Simulation summary

Calculations on an ordered alloy with Ti on 1 of 16 Si sites in Si (space group Fd-3m) (neutral Si15Ti cell of symmetry F-43m, in shear on (111) along [11-2], other stresses relaxed) with r²SCAN yield a relative change in shear-plane spacing at 1.4% shear strain of 0.0 %, a relative change in shear-plane spacing at 3.5% shear strain of 0.0 %, a relative change in shear-plane spacing at 7% shear strain of 0.0 %, a relative change in shear-plane spacing at 10.5% shear strain of 0.1 %, a relative change in shear-plane spacing at 14% shear strain of 0.1 % and a relative change in shear-plane spacing at 17.5% shear strain of 0.1 %. With r²SCAN, we obtain for AlN (space group P63mc) (wurtzite structure, in biaxial tension in (10-10), equal strains in the plane, free along its normal) an out-of-plane strain at 12% biaxial strain of -5.8 %, an out-of-plane strain at 14% biaxial strain of -6.6 %, an out-of-plane strain at 16% biaxial strain of -7.7 %, an out-of-plane strain at 18% biaxial strain of -9.0 % and an out-of-plane strain at 20% biaxial strain of -12.0 %. Calculations on an ordered alloy formed by replacing 1 out of every 8 Ga atoms with Cd in GaN (space group P6₃mc) (wurtzite, charge-neutral Ga₇CdN₈ supercell, space group P3m1, (101̄0)[1̄21̄0] shear, other stress components relaxed) with r²SCAN (remark: run without spin, though a magnetic state lies lower at the highest stress) yield a relative change in shear-plane spacing at 21% shear strain of 2.2 %, a relative change in shear-plane spacing at 24.5% shear strain of 2.9 % and a relative change in shear-plane spacing at 28% shear strain of 3.5 %. With r²SCAN, we obtain for SiC (space group F-43m) (in shear on (111) along [11-2], other stresses relaxed) a relative change in shear-plane spacing at 1.4% shear strain of 0.0 %, a relative change in shear-plane spacing at 3.5% shear strain of 0.0 %, a relative change in shear-plane spacing at 7% shear strain of 0.1 %, a relative change in shear-plane spacing at 10.5% shear strain of 0.1 %, a relative change in shear-plane spacing at 14% shear strain of 0.1 % and a relative change in shear-plane spacing at 17.5% shear strain of 0.0 %. With r²SCAN, we obtain for NiSi (space group Pnma) (MnP-type, b < a < c, equibiaxial tensile strain in the (001) plane, relaxed along the plane normal) an out-of-plane strain at 14% biaxial strain of -17.2 %. With r²SCAN, we obtain for Si₂Ti (space group Fddd) (C54 phase, b < a < c, (001)[100] shear, all other stress components relaxed) a relative change in shear-plane spacing at 1.4% shear strain of 0.0 %, a relative change in shear-plane spacing at 3.5% shear strain of 0.0 %, a relative change in shear-plane spacing at 7% shear strain of 0.0 %, a relative change in shear-plane spacing at 10.5% shear strain of 0.1 %, a relative change in shear-plane spacing at 14% shear strain of 0.4 % and a relative change in shear-plane spacing at 17.5% shear strain of 0.9 %. Calculations on AsGa (space group F4̄3m) (fully relaxed (110)[001] shear deformation) with r²SCAN yield a relative change in shear-plane spacing at 1.4% shear strain of 0.0 %, a relative change in shear-plane spacing at 3.5% shear strain of 0.0 %, a relative change in shear-plane spacing at 7% shear strain of 0.1 %, a relative change in shear-plane spacing at 10.5% shear strain of 0.2 %, a relative change in shear-plane spacing at 14% shear strain of 0.4 % and a relative change in shear-plane spacing at 17.5% shear strain of 0.7 %.